Simulation summary

DFT-r2SCAN gives AgPtF6 (C2/c) a Bader volume averaged over Ag sites of 15.6 Å^3, a Bader volume averaged over Pt sites of 11.9 Å^3 and a Bader volume averaged over F sites of 13.4 Å^3.
DFT-HSE06 gives NiMn3Cl8 (C222) a max abs(m) in Mn atomic spheres of 4.49 μ_B and a max abs(m) in Ni atomic spheres of 1.70 μ_B.
r²SCAN+rVV10 gives β-glycine (C2H5O2N) a Bader volume averaged over C sites of 6.1 Å^3, a Bader volume averaged over H sites of 3.6 Å^3, a Bader volume averaged over O sites of 15.8 Å^3 and a Bader volume averaged over N sites of 12.6 Å^3.
r²SCAN+rVV10 predicts that TlAuUS3 (Cmcm) has a density of states effective mass for electrons of 4.6 m_e, an effective conduction band density of states (300 K) of 2.5e+20 cm^-3, an energy distance to the next-lowest conduction band with the same spin orientation of 0.01 eV, a hole effective mass m_h* of 6.0 m_e, a hole DOS mass m_dh of 6.0 m_e and an effective density of states in the valence band at 300 K of 3.7e+20 cm^-3.